{"compound": "orthorhombic ScMoGe", "space_group": "Pnma, No. 62", "method": "PBEsol", "e-ph-limited resistivity at 300 K, minimised over current direction [micro-ohm cm]": 22.56, "ρ_max/ρ_min over crystal directions": 2.09, "phonon-limited electrical resistivity at 77 K from the Ziman formula [micro-ohm cm]": 3.71, "phonon-limited (1/ρ)(dρ/dT) at T = 300 K [% per K]": 0.381, "τ_Drude(300 K) [fs]": 17.7, "DFT-PBEsol intraband plasma frequency [eV]": 2.94}